r²SCAN+U+rVV10 gives RbMgFe2Br8 (P1) a magnetic moment of 0.1 μB/atom.
r²SCAN+rVV10 predicts that tetragonal double perovskite AuAgCs2Cl6 has a ratio of bulk to shear moduli (K/G) of 1.95, a longitudinal wave velocity of 2.93 km/s, a S-wave velocity VS of 1.62 km/s, an average speed of sound of 1.80 km/s, a ΘD of 176 K and a κ_min of 0.37 W/m·K.
r2SCAN gives rhombohedral AgRh2Y4 (No. 166) a ρλ along the worst axis of 15.5 ×10⁻¹⁶ Ω m².
r2SCAN gives tetragonal AlPd12Sb3 (No. 123) a plasma energy ħω_p of 3.19 eV, an RMS Fermi velocity of 3.57 ×10⁵ m/s, a product of resistivity and mean free path of 19.1 ×10⁻¹⁶ Ω m², a minimum plasma frequency of 2.54 eV, a largest principal plasma frequency of 3.47 eV and a product of bulk resistivity and mean free path (ρ0λ) along the optimal axis of 16.1 ×10⁻¹⁶ Ω m².
r2SCAN predicts that the 119Sn Mössbauer spectrum of Ba2PtAu3Sn4 (P-4m2) has a mean isomer shift δ with respect to CaSnO3 or SnO2 of 2.03 mm/s.
r2SCAN predicts that hexagonal RuTa3Ti2 (No. 194) has a V/N of 18 Å^3/atom.
r2SCAN predicts that MgNbRu2 (Fm-3m) has an absorptive part of the interband relative permittivity at 3 eV of 40 and an absorptive part of the interband relative permittivity at 5 eV of 12.
r2SCAN predicts that tetragonal Sn2AgRh2 (No. 127) has a V/N of 18 Å^3/atom.
r2SCAN predicts that VNi3Zn2 (P4/mmm) has a V 3d projected DOS at the Fermi level (states/eV per V atom) of 1.36, a Ni 3d projected DOS at the Fermi level (states/eV per Ni atom) of 0.49 and a Zn 3d projected DOS at the Fermi level (states/eV per Zn atom) of 0.010.
r²SCAN+rVV10 gives tetragonal Zn2HgMg2Se5 (No. 119) an electron DOS effective mass of 0.16 mₑ, a CB effective density of states at 300 K of 1.5e+18 cm^-3, an energy separation to the next conduction band of 1.63 eV, a hole eff. mass of 0.94 mₑ, a DOS effective mass m*_DOS (holes) of 2.6 mₑ and an effective density of states for holes at T = 300 K of 1.1e+20 cm^-3.
r2SCAN gives MnNi15Zn4 (P4/mmm) a heat of formation of -0.1 eV/atom.
r²SCAN+rVV10 predicts that triclinic C12H14Cl2N2Pd (No. 2) has an average atomic basin volume of nitrogen from Bader analysis of 11.7 Å3, an average atomic basin volume of hydrogen from Bader analysis of 6.2 Å3, an average atomic basin volume of palladium from Bader analysis of 18.9 Å3, an average atomic basin volume of carbon from Bader analysis of 10.1 Å3 and an average atomic basin volume of chlorine from Bader analysis of 30.9 Å3.